First-principles data

## uncovered (110) face of tungsten, surface W atom (bonded to 10 W, and to O of the adsorbate; 0.1 Å above the adsorbate-free surface's top heavy atom) beside intact adsorbed RuCpEt(CO)2, coverage 0.88 per nm²
r²SCAN+rVV10 results
shortest W–W bond length: 2.69 Å
upper end of the W–W bond-length range: 3.21 Å
W(surface)-O(adsorbate) bond distance: 2.24 Å